Within DFT-PBEsol, rhombohedral Mg4ZnHg3F8 (space group R-3m, rhombohedral) (remark: doubtful: the cell and its end members may not have kept one structure) is found to have a ΔE_mix vs. R-3m MgHgF2 and R-3m MgZnF2 of -2.705 meV/atom.